Calculated properties

Formula, Symmetry, Method, Lattice constant a [Å], Lattice constant b [Å], Lattice constant c [Å], Density [g/cm³], Mean distance to the nearest neighbour [Å], Β of the conventional cell [°]
HfZrTa2Te8, P2/m, PBE+D3(BJ), 6.498, 3.744, 13.18, 8.558, 2.829, 90.14